Calculated properties

## K3V5O14 in P31m, temperature: 300
Boltzmann equation in PET-MAD, on a structure that the potential relaxed and DFT didn't results
mean width of the phonons, as a share of their frequency, at 300 K by the Boltzmann equation in a learned potential: 11.97 %

## ITl in Pnma, temperature: 300
Boltzmann equation in PET-MAD, on a structure that the potential relaxed and DFT didn't results
mean width of the phonons, as a share of their frequency, at 300 K by the Boltzmann equation in a learned potential: 12.00 %

## CuF6Pt in P-1, temperature: 300
Boltzmann equation in PET-OMat, on a structure that the potential relaxed and DFT didn't results
mean width of the phonons, as a share of their frequency, at 300 K by the Boltzmann equation in a learned potential: 5.95 %
share of the lattice thermal conductivity that is tunnelling between modes at 300 K by the Boltzmann equation in a learned potential: 12.57 %
share of the heat-carrying phonons' scattering that is by four-phonon collisions at 300 K by the Boltzmann equation in a learned potential: 11.1 %
free path beyond which half of the heat is carried at 300 K by the Boltzmann equation in a learned potential: 9.6 nm

## NiO2Pd in Pmmm, temperature: 300
Boltzmann equation in PET-MAD, on a structure that the potential relaxed and DFT didn't results
mean width of the phonons, as a share of their frequency, at 300 K by the Boltzmann equation in a learned potential: 0.40 %
share of the lattice thermal conductivity that is tunnelling between modes at 300 K by the Boltzmann equation in a learned potential: 0.05 %
share of the heat-carrying phonons' scattering that is by four-phonon collisions at 300 K by the Boltzmann equation in a learned potential: 5.2 %
free path beyond which half of the heat is carried at 300 K by the Boltzmann equation in a learned potential: 176.0 nm